Calculated properties

pristine p(2×2)-reconstructed Ge(100) with buckled dimers, surface Ge atom (bonded to H and 3 Ge; 0.4 Å below the adsorbate-free surface's top heavy atom) beside the adsorbed product of the step H2S → SH* + H* (H2S dissociates at a bond to H), areal coverage of 0.78 per square nanometer by PBEsol ΔSCF on r2SCAN+rVV10 geometries (remark: its lab check passed, but had no case like this; a 3p hole stands in for the 3d one; the product may have lower forms) → Ge 3d5/2 core ionization energy (relative to the vacuum level of the surface with no adsorbate, calibrated using one experimental peak) 33.96 eV, Ge 3d5/2 binding energy shift relative to the substrate peak 0.14 eV